First-principles data

crystal  space group  system  method  remark  result
C6H6N2OS2  No. 4  P = 1 GPa  rVV10  without LO-TO splitting  highest optical phonon frequency at Γ 3400 cm-1
NiRu  No. 221  -  r²SCAN+SOC  -  computed electronic band gap 0.00 eV
scheelite SrWO4  I41/a  -1.5% uniaxial strain along [110]  HSE  -  volume 14.8 Å³/atom
Ca5MgTe5S  Cm  +1.5% biaxial strain in the (100) plane, other dimensions held  GW (G₀W₀@r²SCAN)  -  computed electronic band gap 3.24 eV
In2NiAu3Sn3  No. 156  -  r²SCAN+rVV10  -  near-Fermi-level density of states (DOS, window half-width ≈ 0.2 eV) 0.440 states/eV per atom
TaW2Ti4Cu2  C2/m  -  HSE  doubtful: it includes the strain energy of another functional's geometry  formation energy 0.14 eV atom⁻¹
SrY2Cl8  No. 123  -  vdW-DF-C09  -  shear modulus (VRH average) 17.64 GPa; modulus of elasticity (Hill average) 46.58 GPa; c11 113.0 GPa; c12 22.08 GPa; c13 16.82 GPa
Na2ZrTeO6  No. 148  -  GGA-PBEsol  without LO-TO splitting  highest optical phonon frequency at Γ 835 cm-1
Sc4MgZnGa2  No. 123  -  r²SCAN  -  formation energy -0.48 eV atom⁻¹
Hf3SiC  No. 63  (001) plane strained biaxially by -1.6%  PET-OMAD-S (machine-learned potential)  -  elastic strain energy 7.415 meV per atom; direction-averaged in-plane stress σip (positive for tension) -4.719 GPa
PtAlO4  P-421m  -  r²SCAN  -  near-Fermi-level density of states (DOS, window half-width ≈ 0.4 eV) 0.450 states/eV per atom; ΔE relative to the I41md configuration 4.070 meV per atom
CaHgGe  No. 194  -  GGA-PBEsol  without LO-TO splitting  highest optical phonon frequency at Γ 222 cm-1
Cd3Se2Te  No. 157  -  Stillinger-Weber (force field)  -  volume 29.7 Å³/atom
Pd2NiGe4  No. 166  lattice parameters set to Pd2NiSn4 values  HSE  -  computed electronic band gap 0.00 eV
La2FeGaC  No. 123  -  HSE  doubtful  volume 22.5 Å³/atom
GdSb2O4Cl  P4/mmm  -  HSE  -  maximum local spin moment 6.839 μ_B
Sc3CoCu2Al3  No. 189  -  AM05  -  near-Fermi-level density of states (DOS, window half-width ≈ 0.2 eV) 0.914 states/eV per atom
GeSc2Se4  -  sheet  DFT-LDA  doubtful  E_vac − E_VBM 5.46 eV
Os4Au5  No. 139  -  PET-OMat-S (machine-learned potential)  -  compression modulus 203 GPa
LaFe2Ge  P63/mmc  -  MGGAC  -  near-Fermi-level density of states (DOS, window half-width ≈ 0.2 eV) 0.743 states/eV per atom; spin polarisation near the Fermi level -41.84 %; maximum local spin moment 2.435 μ_B
Hf2VRu  No. 123  -  r²SCAN  not the ground state  c12 86.52 GPa; c13 93.54 GPa; c33 273.2 GPa; c44 70.57 GPa; maximum local spin moment 2.042 μ_B; ν (Hill average) 0.278
LiHf2Cl6  No. 162  -  PET-OMat-S (machine-learned potential)  without LO-TO splitting  highest optical phonon frequency at Γ 296 cm-1
AsAlNSb  P3m1  -  PET-OMat-S (machine-learned potential)  -  volume 21.4 Å³/atom
YAg2Ga2  I4/mmm  -  r²SCAN  -  volume 19.9 Å³/atom